Crystal, Symmetry, Case, Method, Computed band gap [eV], measured
Bi2Te3-type In2Te3, -, at a pressure of 1 GPa, HISS+SOC, 0.00, "In2Te3 (α, F-43m) at ambient pressure: band gap = 1.1 eV (298 K)"
SrB2PbO6, R-3, -, r²SCANh, 3.50, -
CrAsSe4, C2/m, spins up-up-down, HSE06, 0.00, -
W-Cu compound WCu3, Fm-3m, biaxially strained by -1.2% in the (001) plane, PBEsol, 0.00, -